[r2SCAN] AgAlF6 [R-3]: density = 4.40 g/cm³, energy above competing phases = 60 meV/atom, cohesive energy = 3.92 eV/atom